Computed values

Within r²SCAN, a germanium atom occupying a phosphorus lattice site in zinc blende indium phosphide (space group F-43m, No. 216) (most stable configuration of each charge state) is found to have a relaxation volume ΔV_rel of the 0 charge state of 6.9 Å³, a strain derivative of the formation energy in charge state 0 under tensile biaxial strain in the (001) plane of -27 meV/%, a minimum ∂E_form/∂ε over orientations, uniaxial tension along [110] with lateral relaxation, charge state 0 of -31 meV/% and a strain sensitivity of the defect formation energy under [110] uniaxial tensile stress, signed maximum over orientations (q = 0) of 5 meV/%.
an N vacancy in a stack of monoclinic ZrO2(010) between TiN(001) electrodes with 5.5 more O per nm² (electrode site coordinated to 6 Ti, 4.3 Å in from interface 1, density per area 9.2×10¹³ cm⁻²) was studied in LAK (remark: one site in one model; not checked against measurements), where its defect formation energy for electrons exchanged with the electrode Fermi level, with respect to N2 molecules equals 3.06 eV.
Interstitial chromium in zinc blende aluminum phosphide (space group F-43m, No. 216) was studied in DD-RSH-CAM (remark: a lower state may be missing; this method missed its lab check on levels), where its emission FWHM at 300 K for electron capture in charge state +2 equals 0.29 eV.
the elementary step Rh(CH2CHCH2)3* → Rh(CH2CHCH2)2* + CH2CHCH2* over Rh(111) in the presence of 3.8 preadsorbed NH species per nm² (A = 1.57 nm²) was studied in rev-vdW-DF2 (remark: this method missed its lab check on clean surfaces' barriers; any barrier to entering the layer is left out; only an estimate, as no saddle converged), where its Ea,app (from the gas-phase reactant) equals -0.53 eV.
Within ωB97M-V/C-PCM//B3LYP-D4, In-O bond breaking by HF(aq) in In2O3 modeled as an In(OH)F(H2O)-OIn(OH)2(H2O) cluster (extra explicit waters: 3, etchant: 1 M, path: new group binds to the metal first) (remark: this method missed its lab check; includes the metal's uptake of water; the metal may hold too few waters; forms with a further bridge, which can be much lower, were left out) is found to have a reactant-complex free energy at 25 °C, referenced to the free reactants of -74.6 kJ mol⁻¹, a free energy of the In–F bond-forming transition state TS1 relative to the isolated reactants at 25 °C of -64.4 kJ mol⁻¹, a Gibbs free energy change from the separated reactants to the bond-intact intermediate bearing a new non-water ligand on the metal center at 25 °C of -122.8 kJ mol⁻¹, a Gibbs free energy of TS2 (In–O bond cleavage) relative to the separated reactants at 25 °C of -74.2 kJ mol⁻¹ and a G(product complex) − G(separated reactants) at 25 °C of -71.5 kJ mol⁻¹.
A lanthanum atom occupying an indium lattice site in indium gallium zinc oxide (space group R3m, No. 160) (ordered structure, neutral defects, concentration 1 × 10²⁰ cm⁻³, directionally averaged) was studied in HSE06 (partly with r2SCAN force constants) + T-matrix and Boltzmann transport (remark: the same calculation in r2SCAN missed its lab check; the real, disordered material conducts heat much less well; probably a little high, from the phonon mesh), where its suppression of the phonon thermal conductivity at 300 K equals 12 % and its increase in inverse thermal conductivity at 300 K equals 5.3 m K/kW.
Within scalar-relativistic r2SCAN, an isolated pair of neutral K and Rb atoms (lowest electronic state found, the interaction energy over the bare nuclei's repulsion) (remark: not checked against measurements) is found to have a screening function φ(1.2 Å) of 0.00844, a screening function φ(1.3 Å) of 0.00660, a screening function φ(1.4 Å) of 0.00514, a screening function φ(1.5 Å) of 0.00401, a screening function φ(1.6 Å) of 0.00312 and a screening function φ(1.8 Å) of 0.00187.
Within PBE0-D3(BJ)//ωB97X-D3(BJ), the gas-phase dissociative electron attachment e⁻ + SiOI → SiI + O⁻ (remark: not checked against measurements) is found to have a thermochemical threshold Eth(0 K) of 4.15 eV.
Within PBE0-D3(BJ)/SMD//B3LYP-D4, the aqueous cleavage of the Si-N bond of Si(NH2)3-N(SiH3)2 (a cluster model of silicon nitride) by water (helped by H2PO4⁻) (3 further explicit waters, etchant at 1 mol/L, associative path) (remark: this method missed its lab check) is found to have a G_rel of the 4th TS (Si–N bond-breaking step, 25 °C, separated reactants as reference) of 22.7 kJ mol⁻¹ and a G(product complex) − G(separated reactants) at 25 °C of -68.3 kJ mol⁻¹.
body-centered cubic sodium was studied in RPBE + Boltzmann transport with electron-phonon scattering, where its intrinsic (phonon-limited) resistivity ρ at 295 K equals 4.42 micro-ohm cm and its electron mean free path at 295 K, ρλ/ρph equals 33.4 nm.
Within PBE0-D3(BJ)/SMD//B3LYP-D4, the aqueous cleavage of the Zn-O bond of Zn(OH)(H2O)2-OGa(OH)2(H2O) (a cluster model of an oxide of In, Ga, Zn or Sn, such as IGZO or ITO) by water (hydrolysis in pure H₂O, 3 explicit waters in addition to the reactants) (remark: this method missed its lab check; includes the metal's uptake of water; the metal may hold too few waters; forms with a further bridge, which can be much lower, were left out) is found to have a reactant-complex free energy at 25 °C, referenced to the free reactants of -12.5 kJ mol⁻¹, a transition-state Gibbs energy with respect to the separated reactants (Zn–O scission, 25 °C) of 25.9 kJ mol⁻¹ and a G(product complex) − G(separated reactants) at 25 °C of 1.8 kJ mol⁻¹.
Within LDA, an antiparallel bilayer of boron phosphide on WS2 midway between AbA Ba and AbA Cb stacking (stacking written from the bottom layer up, anion sites capitalized, lattice mismatch fully accommodated by strain) (remark: not checked against measurements) is found to have an energy relative to AbA Ba stacking of -5.26 meV per unit cell, a spacing of the atomic planes bounding the van der Waals gap of 3.362 Å and an out-of-plane potential difference (top minus bottom, in vacuum) of 160.1 mV.